{"compound": "amorphous B26Co64Ta10", "method": "DFT (r2SCAN)", "remark": "a learned potential made the glass", "harmonic vibrational heat capacity per unit mass at 500 K [J/(g K)]": 0.396, "harmonic vibrational heat capacity per unit mass at 600 K [J/(g K)]": 0.405}
{"compound": "amorphous Ga0.65In0.27Zn0.08O1.46", "method": "r2SCAN+rVV10", "remark": "a learned potential made the glass", "harmonic vibrational heat capacity per unit mass at 100 K [J/(g K)]": 0.191, "harmonic vibrational heat capacity per unit mass at 150 K [J/(g K)]": 0.282, "harmonic vibrational heat capacity per unit mass at 200 K [J/(g K)]": 0.353, "harmonic vibrational heat capacity per unit mass at 250 K [J/(g K)]": 0.406, "harmonic vibrational heat capacity per unit mass at room temperature [J/(g K)]": 0.445, "harmonic vibrational heat capacity per unit mass at 400 K [J/(g K)]": 0.495}
{"compound": "amorphous Cu69Hf31", "method": "DFT (r2SCAN)", "remark": "a learned potential made the glass", "harmonic vibrational heat capacity per unit mass at 100 K [J/(g K)]": 0.175, "harmonic vibrational heat capacity per unit mass at 150 K [J/(g K)]": 0.211, "harmonic vibrational heat capacity per unit mass at 200 K [J/(g K)]": 0.227, "harmonic vibrational heat capacity per unit mass at 250 K [J/(g K)]": 0.235, "harmonic vibrational heat capacity per unit mass at room temperature [J/(g K)]": 0.240, "harmonic vibrational heat capacity per unit mass at 400 K [J/(g K)]": 0.245}
{"compound": "amorphous Ta0.82Zr0.18O2.41", "method": "r2SCAN+rVV10", "remark": "a learned potential made the glass", "harmonic vibrational heat capacity per unit mass at 500 K [J/(g K)]": 0.368, "harmonic vibrational heat capacity per unit mass at 600 K [J/(g K)]": 0.381}
{"compound": "amorphous Ta0.67Ba0.33O2.005", "method": "r2SCAN+rVV10", "remark": "a learned potential made the glass", "harmonic vibrational heat capacity per unit mass at 100 K [J/(g K)]": 0.143, "harmonic vibrational heat capacity per unit mass at 150 K [J/(g K)]": 0.196, "harmonic vibrational heat capacity per unit mass at 200 K [J/(g K)]": 0.236, "harmonic vibrational heat capacity per unit mass at 250 K [J/(g K)]": 0.266, "harmonic vibrational heat capacity per unit mass at room temperature [J/(g K)]": 0.289, "harmonic vibrational heat capacity per unit mass at 400 K [J/(g K)]": 0.319}
{"compound": "amorphous SiSrOxNy (Si:Sr = 94:6, O:N = 33:67)", "method": "r2SCAN+rVV10", "remark": "a learned potential made the glass", "harmonic vibrational heat capacity per unit mass at 100 K [J/(g K)]": 0.188, "harmonic vibrational heat capacity per unit mass at 150 K [J/(g K)]": 0.329, "harmonic vibrational heat capacity per unit mass at 200 K [J/(g K)]": 0.457, "harmonic vibrational heat capacity per unit mass at 250 K [J/(g K)]": 0.569, "harmonic vibrational heat capacity per unit mass at room temperature [J/(g K)]": 0.663, "harmonic vibrational heat capacity per unit mass at 400 K [J/(g K)]": 0.806}
{"compound": "amorphous B7Fe69P24", "method": "DFT (r2SCAN)", "remark": "a learned potential made the glass", "harmonic vibrational heat capacity per unit mass at 100 K [J/(g K)]": 0.249, "harmonic vibrational heat capacity per unit mass at 150 K [J/(g K)]": 0.350, "harmonic vibrational heat capacity per unit mass at 200 K [J/(g K)]": 0.410, "harmonic vibrational heat capacity per unit mass at 250 K [J/(g K)]": 0.446, "harmonic vibrational heat capacity per unit mass at room temperature [J/(g K)]": 0.469, "harmonic vibrational heat capacity per unit mass at 400 K [J/(g K)]": 0.495}
{"compound": "amorphous Si–H (81 at.% Si and 19 at.% H, mass density 2.291 g cm⁻³)", "method": "r2SCAN+rVV10", "remark": "a learned potential made the glass", "harmonic vibrational heat capacity per unit mass at 100 K [J/(g K)]": 0.306, "harmonic vibrational heat capacity per unit mass at 150 K [J/(g K)]": 0.474, "harmonic vibrational heat capacity per unit mass at 200 K [J/(g K)]": 0.609, "harmonic vibrational heat capacity per unit mass at 250 K [J/(g K)]": 0.708, "harmonic vibrational heat capacity per unit mass at room temperature [J/(g K)]": 0.779, "harmonic vibrational heat capacity per unit mass at 400 K [J/(g K)]": 0.869}
{"compound": "amorphous SiYOxNy (Si:Y = 74:26, O:N = 42:58)", "method": "r2SCAN+rVV10", "remark": "a learned potential made the glass", "harmonic vibrational heat capacity per unit mass at 500 K [J/(g K)]": 0.753, "harmonic vibrational heat capacity per unit mass at 600 K [J/(g K)]": 0.799}
{"compound": "amorphous Sn0.61Zn0.2Hf0.19O1.8", "method": "r2SCAN+rVV10", "remark": "a learned potential made the glass", "harmonic vibrational heat capacity per unit mass at 100 K [J/(g K)]": 0.153, "harmonic vibrational heat capacity per unit mass at 150 K [J/(g K)]": 0.227, "harmonic vibrational heat capacity per unit mass at 200 K [J/(g K)]": 0.285, "harmonic vibrational heat capacity per unit mass at 250 K [J/(g K)]": 0.328, "harmonic vibrational heat capacity per unit mass at room temperature [J/(g K)]": 0.359, "harmonic vibrational heat capacity per unit mass at 400 K [J/(g K)]": 0.399}
{"compound": "amorphous Y0.36Zr0.35La0.29O1.675", "method": "r2SCAN+rVV10", "remark": "a learned potential made the glass", "harmonic vibrational heat capacity per unit mass at 100 K [J/(g K)]": 0.179, "harmonic vibrational heat capacity per unit mass at 150 K [J/(g K)]": 0.269, "harmonic vibrational heat capacity per unit mass at 200 K [J/(g K)]": 0.334, "harmonic vibrational heat capacity per unit mass at 250 K [J/(g K)]": 0.379, "harmonic vibrational heat capacity per unit mass at room temperature [J/(g K)]": 0.410, "harmonic vibrational heat capacity per unit mass at 400 K [J/(g K)]": 0.447}
{"compound": "amorphous Ge27Si37Te36", "method": "r2SCAN+rVV10", "remark": "a learned potential made the glass", "harmonic vibrational heat capacity per unit mass at 100 K [J/(g K)]": 0.194, "harmonic vibrational heat capacity per unit mass at 150 K [J/(g K)]": 0.241, "harmonic vibrational heat capacity per unit mass at 200 K [J/(g K)]": 0.270, "harmonic vibrational heat capacity per unit mass at 250 K [J/(g K)]": 0.287, "harmonic vibrational heat capacity per unit mass at room temperature [J/(g K)]": 0.298, "harmonic vibrational heat capacity per unit mass at 400 K [J/(g K)]": 0.310}
{"compound": "amorphous Hf59Si30Al11 oxide", "method": "r2SCAN+rVV10", "remark": "a learned potential made the glass", "harmonic vibrational heat capacity per unit mass at 500 K [J/(g K)]": 0.423, "harmonic vibrational heat capacity per unit mass at 600 K [J/(g K)]": 0.442}
{"compound": "amorphous Y0.54Si0.27Ti0.12Hf0.07O1.73", "method": "r2SCAN+rVV10", "remark": "a learned potential made the glass", "harmonic vibrational heat capacity per unit mass at 500 K [J/(g K)]": 0.585, "harmonic vibrational heat capacity per unit mass at 600 K [J/(g K)]": 0.608}
{"compound": "amorphous Te0.5As0.4Se0.1", "method": "r2SCAN+rVV10", "remark": "a learned potential made the glass", "harmonic vibrational heat capacity per unit mass at 500 K [J/(g K)]": 0.242, "harmonic vibrational heat capacity per unit mass at 600 K [J/(g K)]": 0.243}
{"compound": "amorphous Ge20Sb20Si14Te46", "method": "r2SCAN+rVV10", "remark": "a learned potential made the glass", "harmonic vibrational heat capacity per unit mass at 500 K [J/(g K)]": 0.241, "harmonic vibrational heat capacity per unit mass at 600 K [J/(g K)]": 0.242}
{"compound": "amorphous Si0.77B0.12Zr0.11O1.94", "method": "r2SCAN+rVV10", "remark": "a learned potential made the glass", "harmonic vibrational heat capacity per unit mass at 100 K [J/(g K)]": 0.256, "harmonic vibrational heat capacity per unit mass at 150 K [J/(g K)]": 0.393, "harmonic vibrational heat capacity per unit mass at 200 K [J/(g K)]": 0.508, "harmonic vibrational heat capacity per unit mass at 250 K [J/(g K)]": 0.604, "harmonic vibrational heat capacity per unit mass at room temperature [J/(g K)]": 0.685, "harmonic vibrational heat capacity per unit mass at 400 K [J/(g K)]": 0.810}
{"compound": "amorphous AlYOxNy (Al:Y = 53:47, O:N = 65:35)", "method": "r2SCAN+rVV10", "remark": "a learned potential made the glass", "harmonic vibrational heat capacity per unit mass at 100 K [J/(g K)]": 0.198, "harmonic vibrational heat capacity per unit mass at 150 K [J/(g K)]": 0.314, "harmonic vibrational heat capacity per unit mass at 200 K [J/(g K)]": 0.409, "harmonic vibrational heat capacity per unit mass at 250 K [J/(g K)]": 0.482, "harmonic vibrational heat capacity per unit mass at room temperature [J/(g K)]": 0.538, "harmonic vibrational heat capacity per unit mass at 400 K [J/(g K)]": 0.611}
{"compound": "amorphous Hf0.83Pb0.12Si0.05O1.88", "method": "r2SCAN+rVV10", "remark": "a learned potential made the glass", "harmonic vibrational heat capacity per unit mass at 500 K [J/(g K)]": 0.315, "harmonic vibrational heat capacity per unit mass at 600 K [J/(g K)]": 0.325}
{"compound": "amorphous Ti0.44Hf0.32Y0.24O1.88", "method": "r2SCAN+rVV10", "remark": "a learned potential made the glass", "harmonic vibrational heat capacity per unit mass at 100 K [J/(g K)]": 0.163, "harmonic vibrational heat capacity per unit mass at 150 K [J/(g K)]": 0.253, "harmonic vibrational heat capacity per unit mass at 200 K [J/(g K)]": 0.323, "harmonic vibrational heat capacity per unit mass at 250 K [J/(g K)]": 0.376, "harmonic vibrational heat capacity per unit mass at room temperature [J/(g K)]": 0.415, "harmonic vibrational heat capacity per unit mass at 400 K [J/(g K)]": 0.464}
{"compound": "amorphous Si0.58Al0.33Sr0.09O1.745", "method": "r2SCAN+rVV10", "remark": "a learned potential made the glass", "harmonic vibrational heat capacity per unit mass at 100 K [J/(g K)]": 0.253, "harmonic vibrational heat capacity per unit mass at 150 K [J/(g K)]": 0.396, "harmonic vibrational heat capacity per unit mass at 200 K [J/(g K)]": 0.517, "harmonic vibrational heat capacity per unit mass at 250 K [J/(g K)]": 0.617, "harmonic vibrational heat capacity per unit mass at room temperature [J/(g K)]": 0.700, "harmonic vibrational heat capacity per unit mass at 400 K [J/(g K)]": 0.823}
{"compound": "amorphous As37Ge31S32", "method": "r2SCAN+rVV10", "remark": "a learned potential made the glass", "harmonic vibrational heat capacity per unit mass at 100 K [J/(g K)]": 0.243, "harmonic vibrational heat capacity per unit mass at 150 K [J/(g K)]": 0.309, "harmonic vibrational heat capacity per unit mass at 200 K [J/(g K)]": 0.346, "harmonic vibrational heat capacity per unit mass at 250 K [J/(g K)]": 0.367, "harmonic vibrational heat capacity per unit mass at room temperature [J/(g K)]": 0.379, "harmonic vibrational heat capacity per unit mass at 400 K [J/(g K)]": 0.393}
{"compound": "amorphous Ge6Se74Te20", "method": "r2SCAN+rVV10", "remark": "a learned potential made the glass", "harmonic vibrational heat capacity per unit mass at 500 K [J/(g K)]": 0.278, "harmonic vibrational heat capacity per unit mass at 600 K [J/(g K)]": 0.279}
{"compound": "amorphous Zr60Ta40 oxide", "method": "r2SCAN+rVV10", "remark": "a learned potential made the glass", "harmonic vibrational heat capacity per unit mass at 500 K [J/(g K)]": 0.436, "harmonic vibrational heat capacity per unit mass at 600 K [J/(g K)]": 0.452}
{"compound": "amorphous As28In12Se60", "method": "r2SCAN+rVV10", "remark": "a learned potential made the glass", "harmonic vibrational heat capacity per unit mass at 500 K [J/(g K)]": 0.299, "harmonic vibrational heat capacity per unit mass at 600 K [J/(g K)]": 0.300}
{"compound": "amorphous Co66Nb18Ta16", "method": "DFT (r2SCAN)", "remark": "a learned potential made the glass", "harmonic vibrational heat capacity per unit mass at 500 K [J/(g K)]": 0.288, "harmonic vibrational heat capacity per unit mass at 600 K [J/(g K)]": 0.290}
{"compound": "amorphous In0.5Hf0.26Zr0.24O1.75", "method": "r2SCAN+rVV10", "remark": "a learned potential made the glass", "harmonic vibrational heat capacity per unit mass at 100 K [J/(g K)]": 0.151, "harmonic vibrational heat capacity per unit mass at 150 K [J/(g K)]": 0.223, "harmonic vibrational heat capacity per unit mass at 200 K [J/(g K)]": 0.279, "harmonic vibrational heat capacity per unit mass at 250 K [J/(g K)]": 0.319, "harmonic vibrational heat capacity per unit mass at room temperature [J/(g K)]": 0.348, "harmonic vibrational heat capacity per unit mass at 400 K [J/(g K)]": 0.384}
{"compound": "amorphous Sb0.6Te0.4", "method": "r2SCAN+rVV10", "remark": "a learned potential made the glass", "harmonic vibrational heat capacity per unit mass at 500 K [J/(g K)]": 0.199, "harmonic vibrational heat capacity per unit mass at 600 K [J/(g K)]": 0.200}
{"compound": "amorphous Si51Sr30Al19 oxynitride with 19% N", "method": "r2SCAN+rVV10", "remark": "a learned potential made the glass", "harmonic vibrational heat capacity per unit mass at 500 K [J/(g K)]": 0.739, "harmonic vibrational heat capacity per unit mass at 600 K [J/(g K)]": 0.779}
{"compound": "amorphous SiAlOxNy (Si:Al = 84:16, O:N = 41:59)", "method": "r2SCAN+rVV10", "remark": "a learned potential made the glass", "harmonic vibrational heat capacity per unit mass at 100 K [J/(g K)]": 0.187, "harmonic vibrational heat capacity per unit mass at 150 K [J/(g K)]": 0.342, "harmonic vibrational heat capacity per unit mass at 200 K [J/(g K)]": 0.483, "harmonic vibrational heat capacity per unit mass at 250 K [J/(g K)]": 0.606, "harmonic vibrational heat capacity per unit mass at room temperature [J/(g K)]": 0.709, "harmonic vibrational heat capacity per unit mass at 400 K [J/(g K)]": 0.864}
{"compound": "amorphous Hf0.51Ti0.35Zr0.14O2", "method": "r2SCAN+rVV10", "remark": "a learned potential made the glass", "harmonic vibrational heat capacity per unit mass at 100 K [J/(g K)]": 0.143, "harmonic vibrational heat capacity per unit mass at 150 K [J/(g K)]": 0.221, "harmonic vibrational heat capacity per unit mass at 200 K [J/(g K)]": 0.284, "harmonic vibrational heat capacity per unit mass at 250 K [J/(g K)]": 0.331, "harmonic vibrational heat capacity per unit mass at room temperature [J/(g K)]": 0.365, "harmonic vibrational heat capacity per unit mass at 400 K [J/(g K)]": 0.410}
{"compound": "amorphous Zr0.91Hf0.09O2", "method": "r2SCAN+rVV10", "remark": "a learned potential made the glass", "harmonic vibrational heat capacity per unit mass at 500 K [J/(g K)]": 0.511, "harmonic vibrational heat capacity per unit mass at 600 K [J/(g K)]": 0.528}